Calculated properties

Formula	Symmetry	System	Theory	Remark	Result
interstitial H near the SiO2/4H-SiC interfaces on both polar faces	-	1.2 Å into the amorphous SiO2 from interface 1, the Si face, (0001), of 4H-SiC against SiO2, bonded to 1 C at charge +2, bonded to 1 Si at charge -1	HSE	one site in one model; includes a wider rearrangement of the stack; this method missed its lab check	effective correlation energy U_eff at charge state +1 2.03 eV; effective correlation energy U_eff at charge state 0 1.13 eV
Sc_Al in NiAl(110) (Al/Ni-terminated, site depth 2.1 Å)	-	-	rev-vdW-DF2	this method missed its lab check on pure metals	Sc-for-Al substitution energy vs. solid scandium and aluminum 0.35 eV; segregation energy ΔE_seg referenced to a like site 4.2 Å beneath the surface (negative values favour this site) -0.12 eV
alpha-quartz SiO2	P3221	B on Si's site next to interstitial H, net spin 1 μB at charge +1 and 0 μB at charge 0	HISS + one-dimensional multiphonon theory with HSE06 coupling	one vibration describes it poorly; from an extrapolated curve; near or past the s-wave limit, so it only shows fast capture; such values missed their lab check badly, and real capture can be far faster	direct non-radiative multiphonon capture cross-section for holes at room temperature, defect initially in charge state 0 4.8e-18 cm²
amorphous In-Zn oxide (In:Zn = 1:3)	-	O atom (bonded to 1 In and 3 Zn at 1.91 to 2.11 Å), defect-free, quenched sample 4	HSE06 on r2SCAN geometries	such values missed their lab check; a learned potential made the glass	electric quadrupole coupling constant C_Q of the O-17 nucleus -1.24 MHz
dissociation of adsorbed CH2N into CH2* and N* on Si-terminated NiSi2(111)	-	-	RPBE//rev-vdW-DF2	not checked against measurements	reaction energy relative to isolated adsorbed species, without coadsorbate interactions 1.09 eV
(0001)-oriented Ru with a (2×2) superstructure of hcp-bound O (one O per four surface Ru atoms)	-	reaction Hf(NMe2)4 → C8H23HfN4* + H* (by C-H scission, on the surface's metal atoms; Hf(NMe2)4 = tetrakis(dimethylamido)hafnium), 1.01 nm² surface unit cell	r2SCAN+rVV10	crowded by its periodic images	Bader charge on the reacting Ru atom in the transition state 0.03 e; Bader charge on the reacting C atom in the transition state 0.70 e; Bader charge on the reacting H atom in the transition state -0.22 e
TiO2 with a rutile-type crystal structure	-	orthorhombic Imma film, (110) orientation, biaxial strain of +1%	r2SCAN+rVV10	not checked against measurements; its symmetry isn't settled	calculated energy band gap 2.2 eV
the reaction TiCpCl2* → TiCpCl* + Cl* on Si-terminated C54-TiSi2(111)	-	-	optB88-vdW//rev-vdW-DF2	the same calculation in rev-vdW-DF2 missed its lab check	ETS − EIS, with the adsorbed reactant as initial state 0.27 eV